Crystal & Case & Functional & Remark & Result \\
\hline
a bilayer of boron phosphide on MoSSe (S-Mo-Se from the bottom) in AbA Ba stacking & sites lettered from the bottom, anions in capitals, strained to a common lattice & HSE06 on r2SCAN+rVV10 geometries & not checked against measurements & valence-band maximum (VBM) at K vs. vacuum above the slab -5.496 eV; VBM weight on layer 1 from the bottom 1 %; VBM weight on layer 2 from the bottom 99 %; CBM energy at the K point referenced to the top-surface vacuum level -4.111 eV; CBM weight on layer 1 from the bottom 6 %; CBM weight on layer 2 from the bottom 94 % \\
reaction SiH2SiH2* → 2 SiH2* on Ni-terminated δ-Ni2Si(100) (axes b < a < c) precovered with 2.9 PF3 per nm² & 1.05 nm² surface supercell & harmonic transition-state theory on RPBE//rev-vdW-DF2 & the layer rearranges into a higher form than its reference, and a lower one may exist; an earlier saddle may be higher & base-10 logarithm of the forward reaction rate constant in s⁻¹ at 200 °C 1.4; base-10 logarithm of the forward reaction rate constant in s⁻¹ at 300 °C 3.5; base-10 logarithm of the forward reaction rate constant in s⁻¹ at 400 °C 4.9; log10 of the reverse rate coefficient in s⁻¹ per surface site at 300 °C, for unit coverages of the reacting species 4.9 \\
Ga segregant at the N-terminated Mo(110)/TiN(111) coincidence interface & area per solute 0.98 nm², supercell with 14:13 surface cells, rotation angle 0.8°, in-plane strains in TiN of 0.2% and -2.7% & RPBE & the same calculation in r2SCAN missed its lab check; an idealized interface, with no sites tried inside the TiN; the fracture surfaces are metastable & free-surface minus interface segregation energy per solute atom (Rice-Wang, negative = embrittling), with the solute on the Mo fracture surface -1.27 eV \\
the reaction 5 Ti(N(CH3)2)2Cl2(g) + 11 Si2Cl6(g) → Ti5Si3(s) + 19 SiCl4(g) + 10 CH3NCH2(g) + 5 H2(g) & - & r2SCAN+rVV10//rev-vdW-DF2 & this method missed its lab check, putting depositions too far uphill & electronic energy change of the reaction, ΔE 17.11 eV; reaction free energy at 200 °C with each gas at 1 bar 4.51 eV; reaction free energy at 300 °C with each gas at 1 bar 2.35 eV; reaction free energy at 400 °C with each gas at 1 bar 0.20 eV \\
OH-covered monoclinic HfO2(-111) (2.3 terminal OH nm⁻², 2.3 bridging OH nm⁻²) & band of the Hf-O stretch of OH bonded to two Hf (the lower in wavenumber of 2 such; one mode per cell) at the reacting site after the step O-H* + HfCl4 → O-HfCl3* + HCl, 1.3 nm² supercell & GGA-PBEsol & not checked against measurements; the product may have lower forms; less sure, as it couples to atoms that were held; rough, from few k-points & absolute IR intensity A per cell (E ∥ surface, both directions summed) 97 km/mol \\
Mo diffusion along the coincidence interface of Ru(0001) with β-Si3N4(0001) & coincidence-site match of 25:3 surface cells, θ = 30°, Si3N4 strain 2.6%, 2.6% & r²SCAN & this method missed its lab check; an idealized interface & activation energy Q for diffusion parallel to [2-1-10], incl. any defect formation 3.71 eV; activation energy Q for diffusion parallel to [01-10], incl. any defect formation 3.71 eV; activation energy in the easiest direction minus the bulk value -1.55 eV; segregation-corrected activation energy difference, Qgb + E_seg − Q_bulk (easiest direction) -2.09 eV \\
freestanding AlN thin film with (0001) orientation and 6 cation layers derived from the wurtzite structure (P63mc) & 2×2 cell, adsorbates: NH2⁻ (positive face) and H⁺ (negative face), coverage 1 per 33 Å² on each face & r2SCAN+rVV10 & not checked against measurements; without spin, though a triplet is lower in r2SCAN+rVV10; it may have no barrier to the lower form; only metastable & cation layer 1–2 spacing change vs. bulk (layer 1 at the positive polar face) -3.1 %; cation layer 2–3 spacing change vs. bulk (layer 1 at the positive polar face) -1.1 %; cation layer 3–4 spacing change vs. bulk (layer 1 at the positive polar face) -2.0 %; cation layer 4–5 spacing change vs. bulk (layer 1 at the positive polar face) -1.8 %; cation layer 5–6 spacing change vs. bulk (layer 1 at the positive polar face) -2.4 % \\
cubic zinc-blende ZnO with 16.7% of the cations substituted by Li and 16.7% by In & no applied stress, one SQS realization with cell contents Zn32Li8In8O48 & HSE06 on r2SCAN+rVV10 geometries & this method missed its lab check & computed band gap (counting any defect levels) 2.12 eV \\
bare β-Si3N4(0001) & C atom (bonded to 3 H and Si; one of 3 alike) of intact adsorbed SiMe4, coverage 0.67 per nm² & HSE06 ΔSCF on r2SCAN+rVV10 geometries & not checked against measurements; the surface is metastable, as it has a lower form; at best metastable, as a reacted form is lower & core-level C 1s binding-energy shift (relative to C bonded to 3 H and Si in gaseous SiMe4) 0.46 eV \\
bixbyite In2O3 & O–Hf complex (O_i–Hf_In), charge 0, spin 1/2, on the In site with 6 O at a mean 2.19 Å, about C1 symmetry, nucleus: In with 6 O at 2.10 to 2.23 Å, 2.1 Å from the atom with the most spin & DD-PBE0 on HSE06 geometries & this charge is never the stable one; the isotropic part lacks core polarization & ¹¹⁵In isotropic hyperfine constant -65.9 MHz; ¹¹⁵In dipolar hyperfine coupling T (A∥ = A_iso + 2T) -1.69 MHz \\
interstitial H in amorphous Ga2O3 & 180-atom sample no. 8 & HISS + transition-state theory with r2SCAN prefactors & a learned potential made the glass; the activation energy is too high, to judge by measurements & lg(D / cm² s⁻¹) at 100 °C, Fermi level at EC, with trapping at charge -1 -25.0; lg(D / cm² s⁻¹) at 200 °C, Fermi level at EC, with trapping at charge -1 -20.3; lg(D / cm² s⁻¹) at 300 °C, Fermi level at EC, with trapping at charge -1 -17.2; lg(D / cm² s⁻¹) at 400 °C, Fermi level at EC, with trapping at charge -1 -15.0 \\
amorphous Ga-Zn-O with Ga:Zn = 1:5 & O atom (bonded to 4 Zn; 3.25 Å from the defect) at an O vacancy (charge 0; the missing O was bonded to 1 Ga and 3 Zn; nearest metals Ga at 1.5 Å, Zn at 1.6 Å, Zn at 2.7 Å, Zn at 2.8 Å and Zn at 3.1 Å) & r²SCAN & not checked against measurements; a learned potential made the glass; with the core hole its sign may differ & initial-state O 1s core-level binding energy shift relative to the O average in the defect-free film -0.59 eV; initial-state O 1s core-level binding energy shift relative to the same atom in the defect-free structure -0.06 eV \\